Simulation summary

Formula; Case; Method; Remark; A_iso(¹³⁹La) [MHz]; Anisotropic ¹³⁹La hyperfine coupling constant b (A∥ = a + 2b) [MHz]
A-lanthana; Si_La–v_O center, charge 0, spin 1/2, on the O site with 4 La at a mean 2.39 Å, about Cs symmetry, nucleus: La with 6 O at 2.33 to 2.83 Å, 3.87 Å from the atom with the most spin; r2SCAN on HSE06 geometries; "hardly checked against measurements for such a metal; this charge is never the stable one; the orbital term is left out, and may be large; the isotropic part lacks core polarization"; 194; 5.77